formula  symmetry  method  E_f [eV per atom]
fluorite-type PtSn2  Fm-3m  r²SCAN+rVV10  -0.49